Calculated properties

formula & system & functional & remark & ground-state QTAIM charge of Hf [e] & Bader charge on core-ionised Hf, counting the hole's positive charge [e] \\
\hline
hydroxyl-covered monoclinic HfO2(-111) with OH densities of 2.3 nm⁻² (terminal) and 2.3 nm⁻² (bridging) & surface Hf atom (bonded to 6 O and H; 1.9 Å below the adsorbate-free surface's top heavy atom) beside intact adsorbed SiH3Cl, 0.76 nm⁻² coverage & r²SCAN on r²SCAN+rVV10 geometries & partly dissociated, with a bond stretched by over 18%; at best metastable, as a reacted form is lower & 2.60 & 2.73 \\